DFT results

crystal  symmetry  system  method  result
GdYH2O2  I-42d  temperature: 300  Boltzmann equation in r2SCAN  mean width of the phonons, as a share of their frequency, at 300 K by the Boltzmann equation in r2SCAN 1.31 %; share of the lattice thermal conductivity that is tunnelling between modes at 300 K by the Boltzmann equation in r2SCAN 1.25 %
Cu3NiPd2O6  I4122  temperature: 300  Boltzmann equation in r2SCAN  mean width of the phonons, as a share of their frequency, at 300 K by the Boltzmann equation in r2SCAN 0.58 %; share of the lattice thermal conductivity that is tunnelling between modes at 300 K by the Boltzmann equation in r2SCAN 2.46 %
Cs2AgSbSe4  Fddd  temperature: 300  Boltzmann equation in r2SCAN+rVV10  mean width of the phonons, as a share of their frequency, at 300 K by the Boltzmann equation in r2SCAN 15.86 %
TlMn3AuTe4  Ima2  temperature: 300  Boltzmann equation in r2SCAN+rVV10  mean width of the phonons, as a share of their frequency, at 300 K by the Boltzmann equation in r2SCAN 12.94 %
Be2Nb2O7  C2/c  -  Boltzmann equation in r2SCAN  mean width of the phonons, as a share of their frequency, at 300 K by the Boltzmann equation in r2SCAN 12.28 %
Cr4Ga  R-3m  temperature: 300  Boltzmann equation in r2SCAN  mean width of the phonons, as a share of their frequency, at 300 K by the Boltzmann equation in r2SCAN 0.30 %; share of the lattice thermal conductivity that is tunnelling between modes at 300 K by the Boltzmann equation in r2SCAN 1.00 %
Mg3W2Mo3N10  R3m  temperature: 300  Boltzmann equation in r2SCAN  mean width of the phonons, as a share of their frequency, at 300 K by the Boltzmann equation in r2SCAN 0.37 %; share of the lattice thermal conductivity that is tunnelling between modes at 300 K by the Boltzmann equation in r2SCAN 0.29 %
Tl2AgAuGe2Te6  C2/c  temperature: 300  Boltzmann equation in r2SCAN  mean width of the phonons, as a share of their frequency, at 300 K by the Boltzmann equation in r2SCAN 10.64 %
W2Be2C3  P63/mmc  temperature: 300  Boltzmann equation in r2SCAN  mean width of the phonons, as a share of their frequency, at 300 K by the Boltzmann equation in r2SCAN 0.26 %; share of the lattice thermal conductivity that is tunnelling between modes at 300 K by the Boltzmann equation in r2SCAN 0.10 %
AuAlTe2  I-42d  temperature: 300  Boltzmann equation in r2SCAN  mean width of the phonons, as a share of their frequency, at 300 K by the Boltzmann equation in r2SCAN 14.50 %
2H-CuScO2  P63/mmc  temperature: 300  Boltzmann equation in r2SCAN  mean width of the phonons, as a share of their frequency, at 300 K by the Boltzmann equation in r2SCAN 1.33 %; share of the lattice thermal conductivity that is tunnelling between modes at 300 K by the Boltzmann equation in r2SCAN 0.89 %
BeGeF6  R-3  temperature: 300  Boltzmann equation in r2SCAN  mean width of the phonons, as a share of their frequency, at 300 K by the Boltzmann equation in r2SCAN 8.04 %
K3GaI6  Cmc21  temperature: 300  Boltzmann equation in r2SCAN  mean width of the phonons, as a share of their frequency, at 300 K by the Boltzmann equation in r2SCAN 18.56 %
MnGeO4  Pmn21  temperature: 300, grain: 20  Boltzmann equation in r2SCAN  mean width of the phonons, as a share of their frequency, at 300 K by the Boltzmann equation in r2SCAN 0.78 %; share of the lattice thermal conductivity that is tunnelling between modes at 300 K by the Boltzmann equation in r2SCAN 1.13 %
ZnCoSe2  P-4m2  temperature: 300  Boltzmann equation in r2SCAN  mean width of the phonons, as a share of their frequency, at 300 K by the Boltzmann equation in r2SCAN 0.70 %; share of the lattice thermal conductivity that is tunnelling between modes at 300 K by the Boltzmann equation in r2SCAN 0.27 %
hexagonal GeSb2Te4  -  temperature: 300  Boltzmann equation in r2SCAN+rVV10  mean width of the phonons, as a share of their frequency, at 300 K by the Boltzmann equation in r2SCAN 8.19 %
Sb2O(SO4)2  P41212  temperature: 300  Boltzmann equation in r2SCAN  mean width of the phonons, as a share of their frequency, at 300 K by the Boltzmann equation in r2SCAN 22.20 %
BaSn5S6  Pmn21  temperature: 300  Boltzmann equation in r2SCAN+rVV10  mean width of the phonons, as a share of their frequency, at 300 K by the Boltzmann equation in r2SCAN 14.52 %
K8Al2O7  P21/c  temperature: 300  Boltzmann equation in r2SCAN  mean width of the phonons, as a share of their frequency, at 300 K by the Boltzmann equation in r2SCAN 8.32 %
K2B2S5  Pnma  -  Boltzmann equation in r2SCAN  mean width of the phonons, as a share of their frequency, at 300 K by the Boltzmann equation in r2SCAN 9.33 %
MnIr2Se4  Fd-3m  temperature: 300  Boltzmann equation in r2SCAN  mean width of the phonons, as a share of their frequency, at 300 K by the Boltzmann equation in r2SCAN 0.32 %; share of the lattice thermal conductivity that is tunnelling between modes at 300 K by the Boltzmann equation in r2SCAN 0.87 %
ordered Hg2GaTe3I0.5Br0.5  Cm  -  Boltzmann equation in r2SCAN+rVV10  mean width of the phonons, as a share of their frequency, at 300 K by the Boltzmann equation in r2SCAN 15.01 %
pyrochlore Gd2Ti2O7  -  temperature: 300  Boltzmann equation in r2SCAN  mean width of the phonons, as a share of their frequency, at 300 K by the Boltzmann equation in r2SCAN 18.70 %
Be4B6O12S  I-43m  temperature: 300  Boltzmann equation in r2SCAN  mean width of the phonons, as a share of their frequency, at 300 K by the Boltzmann equation in r2SCAN 0.25 %
cinnabar-type HgTe  -  temperature: 300  Boltzmann equation in r2SCAN+rVV10  mean width of the phonons, as a share of their frequency, at 300 K by the Boltzmann equation in r2SCAN 9.12 %
CuPd2O3  Cccm  temperature: 300  Boltzmann equation in r2SCAN+rVV10  mean width of the phonons, as a share of their frequency, at 300 K by the Boltzmann equation in r2SCAN 0.45 %; share of the lattice thermal conductivity that is tunnelling between modes at 300 K by the Boltzmann equation in r2SCAN 0.80 %
NaSrI2Br  Pnma  temperature: 300  Boltzmann equation in r2SCAN  mean width of the phonons, as a share of their frequency, at 300 K by the Boltzmann equation in r2SCAN 11.90 %
Li3Ag4AuSi4P8  P2  temperature: 300  Boltzmann equation in r2SCAN  mean width of the phonons, as a share of their frequency, at 300 K by the Boltzmann equation in r2SCAN 9.40 %
CoFeSe2  P-4m2  temperature: 300  Boltzmann equation in r2SCAN  mean width of the phonons, as a share of their frequency, at 300 K by the Boltzmann equation in r2SCAN 0.94 %; share of the lattice thermal conductivity that is tunnelling between modes at 300 K by the Boltzmann equation in r2SCAN 0.34 %
ordered HgSe0.5S0.5  I-42d  temperature: 300  Boltzmann equation in r2SCAN  mean width of the phonons, as a share of their frequency, at 300 K by the Boltzmann equation in r2SCAN 13.24 %
FeAlN2  P-4m2  -  Boltzmann equation in r2SCAN  mean width of the phonons, as a share of their frequency, at 300 K by the Boltzmann equation in r2SCAN 0.30 %
Ca5Si2N6  C2/m  temperature: 300  Boltzmann equation in r2SCAN  mean width of the phonons, as a share of their frequency, at 300 K by the Boltzmann equation in r2SCAN 3.13 %; share of the lattice thermal conductivity that is tunnelling between modes at 300 K by the Boltzmann equation in r2SCAN 29.18 %